Calculated properties

When EtSH adsorbed on Ru(0001), with a quarter layer of O in hcp hollows (2×2) (intact molecule, surface coverage 0.99 nm^-2) is calculated with rev-vdW-DF2 (remark: not checked against measurements), the energy of adsorption, negative when adsorption is favorable is -1.54 eV.
When MoCl$_{5}$ adsorbed on the Si-terminated (112) surface of tetragonal MoSi$_{2}$ precovered with Si at 16.9 nm⁻² (1.24 nm² surface supercell) is calculated with rev-vdW-DF2 (remark: this method missed its lab check on clean surfaces; the surface itself rearranges; the layer rearranges into a lower form than its reference; the layer has a lower arrangement that the search missed), the E$_{ad}$ (negative = bound) is -3.11 eV.